Calculated properties

[r2SCAN] InPtLa₃ (C2/m, no. 12): R(450 nm) = 50 %, R(550 nm) = 57 %, R(633 nm) = 60 %, R(650 nm) = 60 %
[r2SCAN] SnIrV₆ (Pm-3, no. 200): R(450 nm) = 62 %, R(550 nm) = 66 %, R(633 nm) = 63 %, R(650 nm) = 63 %
[r2SCAN] Ga₁₀PtY₂ (I4/mmm, no. 139): R(450 nm) = 62 %, R(550 nm) = 63 %, R(633 nm) = 63 %, R(650 nm) = 63 %
[r2SCAN] SnPt₄Sr₂Sb₃ (P-4m2, no. 115): R(450 nm) = 39 %, R(550 nm) = 51 %, R(633 nm) = 55 %, R(650 nm) = 54 %
[r2SCAN] Mn₃ScC₂ (Amm2, no. 38): R(450 nm) = 46 %, R(550 nm) = 48 %, R(633 nm) = 49 %, R(650 nm) = 49 %
[r2SCAN] Sc₅MgS₆ (C2/m, no. 12): R(450 nm) = 6 %, R(550 nm) = 59 %, R(633 nm) = 72 %, R(650 nm) = 74 %
[r2SCAN] Co₂FeSc₃ (P4/mmm, no. 123): R(450 nm) = 49 %, R(550 nm) = 45 %, R(633 nm) = 42 %, R(650 nm) = 43 %
[r2SCAN] Ga₂CuMg₃ (Ibam, no. 72): R(450 nm) = 75 %, R(550 nm) = 73 %, R(633 nm) = 66 %, R(650 nm) = 66 %
[r2SCAN] RhMgSi (Pnma, no. 62): R(450 nm) = 43 %, R(550 nm) = 53 %, R(633 nm) = 57 %, R(650 nm) = 58 %
[r2SCAN] Sn₂RhMg₆ (P-62m, no. 189): R(450 nm) = 60 %, R(550 nm) = 61 %, R(633 nm) = 65 %, R(650 nm) = 64 %
[r2SCAN] ScMo3 (Immm): R(450 nm) = 58 %, R(550 nm) = 63 %, R(633 nm) = 64 %, R(650 nm) = 64 %
[r2SCAN] Ba3Al2Sn3 (Cmcm): R(450 nm) = 53 %, R(550 nm) = 48 %, R(633 nm) = 48 %, R(650 nm) = 47 %
[r2SCAN] SnAl₃Pt₂Ca₂ (Cm, no. 8): R(450 nm) = 48 %, R(550 nm) = 48 %, R(633 nm) = 47 %, R(650 nm) = 48 %
[r2SCAN] PtCoP (F-43m, no. 216): R(450 nm) = 53 %, R(550 nm) = 56 %, R(633 nm) = 56 %, R(650 nm) = 57 %
[r2SCAN] AuMg₅ (Cmmm, no. 65): R(450 nm) = 86 %, R(550 nm) = 83 %, R(633 nm) = 81 %, R(650 nm) = 80 %
[r2SCAN] AlNi₃Sc₃ (Cmcm, no. 63): R(450 nm) = 49 %, R(550 nm) = 49 %, R(633 nm) = 52 %, R(650 nm) = 53 %